Computed values

formula, space group, system, functional, remark, result
low-density a-InGaZnO4 (ρ = 4.75 g/cm³), -, "O atom (bonded to 1 In and 2 Zn; 3.38 Å from the defect) at an O vacancy (charge +2; the missing O was bonded to 1 In and 3 Zn; nearest metals Zn at 2.0 Å, Zn at 2.5 Å, In at 2.5 Å, Zn at 2.9 Å and Zn at 3.2 Å)", DFT-r2SCAN, such values missed their lab check; a learned potential made the glass, NQCC C_Q for ¹⁷O 5.30 MHz; electric field gradient asymmetry parameter 0.37
TaN(001)/a-Al2O3/TaN(001) stack with 4.8 extra O atoms per nm², -, O atom (bonded to 1 Ta at 1.86 Å and 1 Al at 1.91 Å with an angle of 109°; bonded to the added Ta; 4.1 Å into the amorphous Al2O3 from the electrode's outer plane) at Ta on Al's site (2.4 Å into the amorphous Al2O3 from the electrode's outer plane) in a stack, PBEsol ΔSCF on r²SCAN geometries, "atoms' shifts narrowly missed their lab check; one small model of the interface; the stack has a lower, rebuilt form; the shift's zero is unsure by a few tenths of an eV", "O 1s BE shift (reference: mean peak position in defect-free amorphous Al2O3, 3–5.5 Å from the metal) -0.98 eV; O 1s initial-state BE shift relative to the average for atoms between 3 and 5.5 Å from the metal in pristine amorphous Al2O3 0.24 eV; O 1s ΔBE, final-state part (ref. mean line 3–5.5 Å from the metal in defect-free a-Al2O3) -1.22 eV"
P on the Si site at the (114)[1-10] symmetric tilt grain boundary in C11b WSi2, -, "Si substitutional site, 0.2 Å off the boundary plane, 1 solute/0.82 nm²", DFT-r2SCAN, not checked against measurements, ΔE_seg from a substitutional site in bulk WSi2 (negative = attractive) -0.43 eV
NbSi2, P6222, "Ti impurity, rich limits from the elemental reference phases or the onset of spontaneous vacancy formation, neglecting secondary compound phases", RPBE on r²SCAN geometries, the same calculation in r2SCAN missed its lab check; this route is in doubt, "equilibrium Ea for Nb-vacancy-assisted diffusion from the ground-state site, Nb-rich 8.06 eV; equilibrium activation energy for diffusion by the Nb vacancy mechanism, relative to its most stable site (Si-rich limit) 6.48 eV"
gaseous Co(CO)2(NO)(NH3), -, name: amminedicarbonyl(nitrosyl)cobalt, binary-encounter-Bethe (BEB) theory on G0W0 levels//ωB97X-D3(BJ), not checked against measurements; spin-contaminated, total EI cross section (50 eV) 14.9 Å²; total EI cross section (70 eV) 16.6 Å²; total EI cross section (100 eV) 17.1 Å²; total EI cross section (200 eV) 15.0 Å²; total EI cross section (500 eV) 9.71 Å²; total EI cross section (1000 eV) 6.14 Å²
rutile GeO2, -, "gallium-vacancy pair (Ga_Ge–V_O), charge 0, spin 1/2, about Cs symmetry, nucleus: O with 3 Ge at 1.85 to 1.94 Å, 3.32 Å from the atom with the most spin, mean of 2 alike", r²SCAN on HSE06 geometries, this charge is never the stable one, ¹⁷O quadrupole coupling constant 7.37 MHz; spin-up minus spin-down electron count in the atom's Voronoi cell 0.026 electrons
CH3OH* → CH3* + OH* on Mo(321) precovered with 7.2 Cl atoms/nm², -, in-plane cell area 1.11 nm², optB88-vdW//rev-vdW-DF2, the same calculation in rev-vdW-DF2 missed its lab check on clean surfaces' barriers; any barrier to entering the layer is left out, saddle-point energy with respect to the gaseous reactant -0.09 eV
the reaction Ru(CO)4* → Ru(CO)3* + CO* on Ru(0001) precovered with 7.9 CO per nm², -, 1.02 nm² cell, r²SCAN+rVV10//rev-vdW-DF2, "the same calculation in rev-vdW-DF2 missed its lab check on clean surfaces' barriers; a ligand is bound by another atom than usual; only an estimate, as no saddle converged", "ETS − EIS, with the adsorbed reactant as initial state 0.29 eV"
noncentrosymmetric orthorhombic Pca2₁ polymorph of ZrO2, -, "(101) layer, -1% biaxial strain, lowest polarization-inversion path found with no constraint on the path, 32 formula units", HSE06 on r²SCAN+rVV10 geometries, -, computed electronic band gap (at the transition state) 5.92 eV
"Hf0.25Zr0.75O2 + 6.25 at.% Y (cation basis), orthorhombic Pbca, antipolar, with 1.56% of O sites empty to balance the dopant charge", -, "fully relaxed, single Zr23Hf7Y2O63 SQS", DFT-r2SCAN, not checked against measurements, energy relative to the polar orthorhombic Pca2_1 phase -7.6 meV per formula unit
elementary step CH3CH(CH3)OH* → CH3CH(CH2)OH* + H* on F-covered Rh(111) with 9.9 preadsorbed F atoms per nm², -, in-plane cell area 1.01 nm², rev-vdW-DF2, this method missed its lab check on clean surfaces' barriers, "ETS − EIS, with the adsorbed reactant as initial state 0.78 eV; ETS(covered) − ETS(clean), both relative to the gas phase -0.67 eV"
HfSiO4, I41/amd, "lanthanum-phosphorus pair (La_Hf–P_Si), minimum-energy configuration at every charge state", HSEsol, not checked against measurements, "minimum principal component of the elastic dipole tensor for q = 0 (positive = expansive) 19.2 eV; intermediate principal elastic dipole component, charge 0 (sign convention: positive = expansive) 24.3 eV; P1 in the 0 charge state (elastic dipole principal values ordered P1 ≥ P2 ≥ P3, positive for dilatation of the crystal) 24.5 eV"
reaction Al(CH3)3F* → Al(CH3)2F* + CH3* on Al-terminated D0₂₃-ZrAl3(110), -, -, r²SCAN+rVV10//rev-vdW-DF2, this method puts whole depositions too far uphill, ΔE of reaction with adsorbates at infinite separation -0.52 eV
P substituting for Si at the coincidence interface of Si-terminated NiSi2(111) with O-terminated α-quartz SiO2(0001), -, "substituting for Si 2.0 Å from the interface plane, one solute atom per 0.88 nm², matched at 7:4 surface cells, rotated by 19.1°, SiO2 strained by 2.4% and 2.4%", DFT-r2SCAN, "not checked against measurements; an idealized interface, with no sites tried inside the SiO2; the partner has distorted", ΔE_seg from a substitutional site in bulk NiSi2 (negative = attractive) -0.80 eV
bare (110) surface of NiAl, -, "ordered monolayer of the carboxylic acid C5H10O2 (R-COOH → RCOO* + ½ H2, R = butyl)", r²SCAN+rVV10 on rev-vdW-DF2 geometries, "not checked against measurements; a small difference, which magnifies errors", energy change per molecule added on taking the packing density from 3.46 to 4.33 per nm² (negative if energy is released) -1.9 eV
amorphous ternary oxide containing indium and zinc in a mole ratio of 1 to 2, -, "Zn atom (bonded to 4 O at 1.90 to 2.16 Å), melt-quench model no. 6, without defects", HSE06 on r²SCAN geometries, such values missed their lab check; a learned potential made the glass, electric quadrupole interaction constant C_Q(⁶⁷Zn) -31.4 MHz